Compound  Space group  Functional  Energy separation between the two highest valence bands [eV]
Ba3Se2S  C2/c, no. 15  r²SCAN+rVV10  0.00
BaTm2Se4  Pnma, no. 62  r²SCAN+rVV10  0.03
Cs2AuHCl6  I4/mmm, no. 139  r²SCAN+rVV10  0.00
Tb2GeBr2  P-3m1  r²SCAN+rVV10  0.00
Na2Cd3Cl8  C2/m  r²SCAN+rVV10  0.00
MgSiTeO6  P-31c, no. 163  r2SCAN meta-GGA  0.00
TlCdAsCl6  P312, no. 149  r²SCAN+rVV10  1.15
K4P2S6  P2_1/c, no. 14  r²SCAN+rVV10  0.00
Ca10V6O25  P-6  r2SCAN meta-GGA  0.18
C5H5NO2  P2_12_12_1, no. 19  r²SCAN+rVV10  0.00
BiCuP2Se6  P-31c  r²SCAN+rVV10  0.00
SrCe2PN5  I4/mcm, no. 140  r2SCAN meta-GGA  0.16
Mg3As2  P42/nmc  r2SCAN meta-GGA  0.00
C8H10CdK2N2  C2/c, no. 15  r²SCAN+rVV10  0.12
BaCaBi4O8  R3m, no. 160  r2SCAN meta-GGA  0.60
Rb2PbCd2Se4  C2/m, no. 12  r²SCAN+rVV10  0.78